Calculated properties

- BaCu2Ga2 [C2/c]: r²SCAN nearest neighbours (Cu–Ga) 2.41 Å, nearest neighbours (Ba–Cu) 3.31 Å